Calculated properties

[r²SCAN] monoclinic PbCdSn2Se2S2 (space group C2/m): V/N = 25.7 Å3/atom
[DD-PBE0] tetragonal AgCd2TlS4 (space group I-42m), O_S defect, site fraction 1/16: theoretical ε(lowest unoccupied) − ε(highest occupied) = 0.885 eV